Calculated properties

| formula | space group | case | method | remark | result |
|---|---|---|---|---|---|
| Al1 Co6 Ga2 | C2/m | - | MACE-MPA-0 (machine-learned potential) | without LO-TO splitting | highest optical phonon frequency at Γ 306 cm-1 |
| As1 Cd6 Na3 P5 Rb3 | P31m | - | hybrid DFT (HSE06) | - | crystal density 4.277 g/cc; mean nearest-neighbour distance 2.838 Å; lattice parameter along the a axis 7.669 Å; unit-cell edge length c 9.374 Å; average nearest-neighbor distance at the 12-coordinate Na site 3.229 Å |
| Ba1 O6 Ru2 Sr1 | Imm2 | -0.75% uniaxial strain along [001] | MS-PBEl | - | magnetization M 0.40 μB/atom |
| O2 S1 | Aea2 | at 2 GPa | DFT (LDA) | - | calculated Eg 1.46 eV |